Calculated properties

We ran HSE06 on Cd(Sn) in tetragonal rutile SnO2 (charge -1, spin 1/2, about C2h symmetry, nucleus: Sn with 6 O at 1.98 to 2.08 Å, 3.89 Å from the atom with the most spin, mean of 2 alike) (remark: the isotropic part lacks core polarization) and found that its isotropic ¹¹⁹Sn hyperfine coupling a is 32.8 MHz and its axial ¹¹⁹Sn hyperfine coupling b (A∥ = a + 2b) is -0.30 MHz.